At the DFT (PBE) level, AgMo in Cmmm (+1% biaxial strain in the (100) plane) shows a density of 10.26 g/cm³, a mean distance to the nearest neighbour of 2.658 Å, a shortest distance from Ag to its first shell of neighbours of 2.658 Å and a strain normal to the (100) plane of -1.640 %.
According to DFT (PBE), fluorite-type copper dialuminide has a density of 4.014 g/cm³, a mean distance to the nearest neighbour of 2.509 Å, a lattice constant a of 5.794 Å and a mean distance from the Cu site to its 8 nearest neighbours of 2.509 Å. Experimentally, CuAl2 (θ, tetragonal, I4/mcm) has a density of 4.34 g/cm³.
According to DFT (PBE), β-tin germanium has a density of 6.266 g/cm³, a mean distance to the nearest neighbour of 2.692 Å, a lattice constant a of 5.191 Å, a lattice constant c of 2.857 Å and a mean distance from the Ge site to its 6 nearest neighbours of 2.747 Å. When Ge (fcc, Fd-3m) is measured, the density is 5.32 g/cm³ (293 K).
At the DFT (PBEsol) level, normal spinel magnesium orthostannate shows a density of 4.865 g/cm³, a mean distance to the nearest neighbour of 2.006 Å, a lattice constant a of 8.580 Å and a mean distance from the Sn site to its 4 nearest neighbours of 1.976 Å. Measurements on it find a density of 4.74 g/cm³ and a = 8.6 Å (H1_1 (spinel type), diffraction).
According to DFT (PBE), molybdenum monoarsenide in P6<sub>3</sub>/mmc has a density of 8.658 g/cm³, a mean distance to the nearest neighbour of 2.561 Å, a lattice constant a of 3.355 Å, a lattice constant c of 13.45 Å and a mean distance from the As site to its 6 nearest neighbours of 2.565 Å.
According to DFT (PBEsol), MoNi<sub>3</sub>Pt<sub>2</sub>Si<sub>6</sub> in P4mm has a density of 8.906 g/cm³, a mean distance to the nearest neighbour of 2.361 Å, a lattice constant a of 3.235 Å, a lattice constant c of 14.80 Å and a mean distance from the Mo site to its 6 nearest neighbours of 2.559 Å.
At the DFT (PBEsol) level, BaSrTi2O6 in P4/mmm (P4/mmm order with 67% unlike pairs) (remark: doubtful: the cells may differ in a second way, such as a distortion that only some of them made, so their differences needn't come from the stated change) shows a density of 5.671 g/cm³ and a mean distance to the nearest neighbour of 2.129 Å.
According to DFT (PBEsol), ordered GaSb<sub>0.25</sub>As<sub>0.75</sub> in P-43m (remark: doubtful) has a density of 5.380 g/cm³.
According to DFT (PBEsol), Ge<sub>4</sub>Ir<sub>5</sub>Ni<sub>3</sub> in Pmm2 has a density of 14.71 g/cm³, a mean distance to the nearest neighbour of 2.451 Å, a lattice constant a of 3.976 Å, a lattice constant b of 5.323 Å, a lattice constant c of 7.613 Å and a mean distance from the Ir site to its first shell of neighbours of 2.720 Å.
At the DFT-LDA level, Ni<sub>3</sub>Ru<sub>2</sub>Si<sub>10</sub> in I4/mmm shows a density of 5.397 g/cm³, a mean distance to the nearest neighbour of 2.345 Å, a lattice constant a of 3.813 Å, a lattice constant c of 27.90 Å and a mean distance from the Ni site to its 8 nearest neighbours of 2.323 Å.
According to DFT-LDA, AlO<sub>6</sub>Sc<sub>2</sub>Y in R3 has a density of 4.628 g/cm³, a mean distance to the nearest neighbour of 1.968 Å, a lattice constant a of 5.277 Å, a lattice constant c of 13.47 Å and a mean distance from the Y site to its 6 nearest neighbours of 2.283 Å.
According to DFT (r2SCAN), Co<sub>3</sub>MoRu<sub>3</sub>Ta in P4mm has a density of 12.13 g/cm³, a mean distance to the nearest neighbour of 2.585 Å, a lattice constant a of 3.735 Å, a lattice constant c of 7.427 Å and a mean distance from the Mo site to its 12 nearest neighbours of 2.641 Å.